Calculated properties

Formula; Case; Theory; Remark; Result
GaP (F-43m) with O on 1.56% of the P sites (3.9×10²⁰ cm⁻³); periodic array of neutral dopants, at the undoped r2SCAN lattice, no spin-orbit coupling; TASK on r2SCAN geometries; not checked against measurements; "calculated average energy above Ev of the dopant-induced gap band in the majority-spin channel 1.45 eV; calculated E_min − E_VBM for the majority-spin impurity band in the gap 1.04 eV; calculated upper edge of the majority-spin impurity band in the gap, measured from the valence band maximum 1.57 eV; fractional occupancy f of the majority-spin impurity band within the gap 95 %; O contribution to the majority-spin impurity band in the band gap 9 %; fraction of the majority-spin in-gap impurity band localized on the nearest neighbors of O 38 %"
Zn2SnO4 (P4122) with W on 6.25% of the Zn sites (1.5×10²¹ cm⁻³); periodic array of neutral dopants, site beside 6 O, at the undoped r2SCAN lattice, site symmetry 2, no spin-orbit coupling; TASK on r2SCAN geometries; not checked against measurements; "calculated average energy above Ev of the dopant-induced gap band in the majority-spin channel 2.72 eV; calculated E_min − E_VBM for the majority-spin impurity band in the gap 2.49 eV; calculated upper edge of the majority-spin impurity band in the gap, measured from the valence band maximum 2.87 eV; fractional occupancy f of the majority-spin impurity band within the gap 100 %; W contribution to the majority-spin impurity band in the band gap 78 %; fraction of the majority-spin in-gap impurity band localized on the nearest neighbors of W 13 %"
In2O3 (Ia-3) with Re on 3.12% of the In sites (9.5×10²⁰ cm⁻³); periodic array of neutral dopants, site beside 6 O, at the undoped r2SCAN lattice, site symmetry -3, no spin-orbit coupling; r2SCAN meta-GGA; not checked against measurements; "calculated average energy above Ev of the dopant-induced gap band in the majority-spin channel 1.40 eV; calculated E_min − E_VBM for the majority-spin impurity band in the gap 1.25 eV; calculated upper edge of the majority-spin impurity band in the gap, measured from the valence band maximum 1.48 eV; fractional occupancy f of the majority-spin impurity band within the gap 100 %; Re contribution to the majority-spin impurity band in the band gap 65 %; fraction of the majority-spin in-gap impurity band localized on the nearest neighbors of Re 18 %"
GaP:O (F-43m, [O] = 1.5×10²¹ cm⁻³, 6.25% of the P sublattice); periodic dopants in charge state q = 0, undoped lattice parameters from r2SCAN, w/o SOC; TASK on r2SCAN geometries; not checked against measurements; "calculated average energy above Ev of the dopant-induced gap band in the majority-spin channel 1.60 eV; calculated E_min − E_VBM for the majority-spin impurity band in the gap 1.05 eV; calculated upper edge of the majority-spin impurity band in the gap, measured from the valence band maximum 1.77 eV; fractional occupancy f of the majority-spin impurity band within the gap 91 %; O contribution to the majority-spin impurity band in the band gap 9 %; fraction of the majority-spin in-gap impurity band localized on the nearest neighbors of O 39 %"
GaN (P63mc) with Mn on 2.78% of the Ga sites (1.2×10²¹ cm⁻³); periodic array of neutral dopants, at the undoped r2SCAN lattice, site symmetry 3m, no spin-orbit coupling; r2SCAN meta-GGA; not checked against measurements; "calculated average energy above Ev of the dopant-induced gap band in the majority-spin channel 1.04 eV; calculated E_min − E_VBM for the majority-spin impurity band in the gap 0.84 eV; calculated upper edge of the majority-spin impurity band in the gap, measured from the valence band maximum 1.29 eV; fractional occupancy f of the majority-spin impurity band within the gap 67 %; Mn contribution to the majority-spin impurity band in the band gap 54 %; fraction of the majority-spin in-gap impurity band localized on the nearest neighbors of Mn 28 %"
Mo-substituted Zn₂SnO₄ (P₄₁₂₂) (3.12% Zn-site substitution, [Mo] = 7.7×10²⁰ cm⁻³); r2SCAN cell dimensions of the dopant-free crystal, periodic neutral dopants on 6-coordinate sites with O ligands, spin-orbit effects excluded; r2SCAN meta-GGA; not checked against measurements; "calculated average energy above Ev of the dopant-induced gap band in the majority-spin channel 1.74 eV; calculated E_min − E_VBM for the majority-spin impurity band in the gap 1.55 eV; calculated upper edge of the majority-spin impurity band in the gap, measured from the valence band maximum 1.88 eV; fractional occupancy f of the majority-spin impurity band within the gap 100 %; Mo contribution to the majority-spin impurity band in the band gap 79 %; fraction of the majority-spin in-gap impurity band localized on the nearest neighbors of Mo 13 %"
4H-SiC (P63mc) with Tl on 6.25% of the Si sites (3.0×10²¹ cm⁻³); periodic array of neutral dopants, site beside 4 C (hexagonal), at the undoped r2SCAN lattice, site symmetry 3m, no spin-orbit coupling; HSE06 on r2SCAN geometries; "not checked against measurements; another form is close in energy, and other methods may prefer it; the valence band edge is ill-defined"; "calculated average energy above Ev of the dopant-induced gap band in the majority-spin channel 0.21 eV; calculated E_min − E_VBM for the majority-spin impurity band in the gap -0.47 eV; calculated upper edge of the majority-spin impurity band in the gap, measured from the valence band maximum 0.55 eV; fractional occupancy f of the majority-spin impurity band within the gap 94 %; Tl contribution to the majority-spin impurity band in the band gap 19 %; fraction of the majority-spin in-gap impurity band localized on the nearest neighbors of Tl 50 %"
AlP (F-43m) with C replacing 3.12% of the Al atoms (7.6×10²⁰ cm⁻³); periodic dopants in charge state q = 0, undoped lattice parameters from r2SCAN, w/o SOC; LAK on r2SCAN geometries; not checked against measurements; "calculated average energy above Ev of the dopant-induced gap band in the majority-spin channel 1.76 eV; calculated E_min − E_VBM for the majority-spin impurity band in the gap 1.49 eV; calculated upper edge of the majority-spin impurity band in the gap, measured from the valence band maximum 1.84 eV; fractional occupancy f of the majority-spin impurity band within the gap 98 %; C contribution to the majority-spin impurity band in the band gap 23 %; fraction of the majority-spin in-gap impurity band localized on the nearest neighbors of C 42 %"
2H-phase WS₂ (P63/mmc) with 1.56% Cl-for-S substitution (dopant concentration 5.7×10²⁰ cm⁻³); layered bulk, q = 0 dopants in a periodic supercell, cell fixed at the host r2SCAN+rVV10 lattice, dopant site m, spin-orbit coupling not included; r2SCAN on r2SCAN+rVV10 geometries; "not checked against measurements; another form is close in energy, and other methods may prefer it"; "calculated average energy above Ev of the dopant-induced gap band in the majority-spin channel 0.76 eV; calculated E_min − E_VBM for the majority-spin impurity band in the gap 0.71 eV; calculated upper edge of the majority-spin impurity band in the gap, measured from the valence band maximum 0.79 eV; fractional occupancy f of the majority-spin impurity band within the gap 100 %; Cl contribution to the majority-spin impurity band in the band gap 11 %; fraction of the majority-spin in-gap impurity band localized on the nearest neighbors of Cl 59 %"
4H polytype of SiC (P6₃mc) in which bismuth occupies 0.781% of the carbon sites (3.8×10²⁰ dopants per cm³); neutral dopant in a periodic supercell, hexagonal site with 4 Si neighbors, undoped r2SCAN lattice parameters, 3m site symmetry, without SOC; r2SCAN meta-GGA; "not checked against measurements; another form is close in energy, and other methods may prefer it; its carriers are neither clearly free nor bound"; "calculated average energy above Ev of the dopant-induced gap band in the majority-spin channel 0.26 eV; calculated E_min − E_VBM for the majority-spin impurity band in the gap 0.06 eV; calculated upper edge of the majority-spin impurity band in the gap, measured from the valence band maximum 0.58 eV; fractional occupancy f of the majority-spin impurity band within the gap 100 %; Bi contribution to the majority-spin impurity band in the band gap 25 %; fraction of the majority-spin in-gap impurity band localized on the nearest neighbors of Bi 13 %"
3C-SiC:Tl (F-43m, [Tl] = 1.5×10²¹ cm⁻³, 3.12% of Si sites); periodic dopants in charge state q = 0, undoped lattice parameters from r2SCAN, w/o SOC; TASK on r2SCAN geometries; "not checked against measurements; its carriers are neither clearly free nor bound; the valence band edge is ill-defined"; "calculated average energy above Ev of the dopant-induced gap band in the majority-spin channel 0.09 eV; calculated E_min − E_VBM for the majority-spin impurity band in the gap -0.04 eV; calculated upper edge of the majority-spin impurity band in the gap, measured from the valence band maximum 0.21 eV; fractional occupancy f of the majority-spin impurity band within the gap 98 %; Tl contribution to the majority-spin impurity band in the band gap 12 %; fraction of the majority-spin in-gap impurity band localized on the nearest neighbors of Tl 29 %"
molybdenum-doped c-SrTiO₃ (Pm-3m) (Mo on 12.5% of Ti sites, 2.1×10²¹ Mo atoms per cm³); periodic dopants in charge state q = 0, undoped lattice parameters from r2SCAN, w/o SOC; TASK on r2SCAN geometries; "not checked against measurements; its carriers are neither clearly free nor bound"; "calculated average energy above Ev of the dopant-induced gap band in the majority-spin channel 2.46 eV; calculated E_min − E_VBM for the majority-spin impurity band in the gap 1.95 eV; calculated upper edge of the majority-spin impurity band in the gap, measured from the valence band maximum 2.73 eV; fractional occupancy f of the majority-spin impurity band within the gap 67 %; Mo contribution to the majority-spin impurity band in the band gap 60 %; fraction of the majority-spin in-gap impurity band localized on the nearest neighbors of Mo 16 %"